Computed values

At the r²SCAN ΔSCF on r²SCAN+rVV10 geometries level, a surface Al atom (bonded to 3 O, and to P of the adsorbate; 0.3 Å above the adsorbate-free surface's top heavy atom) beside intact adsorbed PH3 on pristine (0001) facet of α-phase Al₂O₃ (coverage 0.73 per nm²) (remark: its lab check passed, but had no case like this; its calibration, in a metal, may not carry over) shows an Al 2p3/2 BE (vs. E_vac of the adsorbate-free surface, one-point calibration to experiment) of 78.45 eV.